bare (001) surface of monoclinic ZrO2, etch step CCl4(g) → CCl3 (near the surface, with no covalent bond to it) + Cl (on 2 Zr), where the CCl3 is held as a cation (CCl4 breaking its C-Cl bond), 1.07 nm² cell; r2SCAN+rVV10 (remark: the saddle may be that of another motion; the surface is metastable, as it has a lower form); chlorine-carbon distance in the transition-state geometry, for the bond that breaks: 3.07 Å; lower bound on the magnitude of the transition-state imaginary frequency: 46 cm^-1